Calculated properties

r2SCAN+rVV10 run on a-SiO₂ surface, OH coverage 4.1 nm⁻², reaction O-H* + O-HfBr3* → (O)2HfBr2* + HBr (later ligand exchange; following O-H* + HfBr4 → O-HfBr3* + HBr; the grafted Hf is bonded to one O and one OH of the surface), surface cell area 1.45 nm² (remark: one patch of a glass that a learned potential made) finished: transition-state interatomic distance of the H–Br bond made in the reaction = 1.56 Å, transition-state interatomic distance of the O–H bond broken in the reaction = 1.42 Å, transition-state interatomic distance of the Hf–Br bond broken in the reaction = 2.97 Å, lower bound on the imaginary frequency of the transition state = 316 cm⁻¹